Simulation summary

| Formula | Symmetry | Functional | Computed band gap [eV] |
|---|---|---|---|
| BaSbCl | P21/m | HSE06 | 0.0 |